Simulation summary

Ba2VO4 (I4/mmm) by optB86b-vdW => cell volume per atom 14.7 Å³ per atom
BeCd3S2Se2 (#160) by HSE06 (remark: without LO-TO splitting) => top zone-centre optical mode 600 cm-1